Computed values

clean Co(0001), surface Co atom (bonded to H and 9 Co, and to N of the adsorbate; 0.2 Å above the adsorbate-free surface's top heavy atom) beside the adsorbed product of the step NMe2* → MeN=CH2* + H* (earlier: NMe2 is adsorbed alone), coverage 1.19 × 10¹⁴ cm⁻²
functional: r2SCAN+rVV10
remark: the product may have lower forms
d_Co-H: 1.76 Å
d$_{min}$(Co–Co): 2.42 Å
max. Co-Co bond distance: 2.63 Å
surface–adsorbate Co–N bond length: 2.01 Å